Computed values

OH-modified Si(111) with one Si–OH bond at every surface Si atom, band of the Si-O stretch of O bonded to Mo and Si (mixed with the Mo-O stretch of O bonded to Mo and Si; motion of the slab's own bonds; one mode per cell) at the reacting site after the step O-H* + MoO2Cl2 → O-MoO2Cl* + HCl, 1.2 nm² cell
functional: rev-vdW-DF2
remark: not checked against measurements; an idealized termination; the product may have lower forms
per-cell infrared absorption intensity for light polarized normal to the surface: 1.9 km/mol

(101) surface of α-cristobalite SiO$_{2}$ with 4.9 Q³ silanols/nm², band of the O-H stretch of hydrogen-bonded OH bonded to Hf and Si (one mode per cell) at the reacting site before the step O-HfCl3* + MeOH → O-HfCl2(OMe)* + HCl (earlier: HfCl4 binds at O-H and loses Cl as HCl), 1.6 nm² cell
functional: DFT (PBEsol)
remark: not checked against measurements; rough, from few k-points
infrared intensity per cell, sum of the two in-plane polarizations: 920 km/mol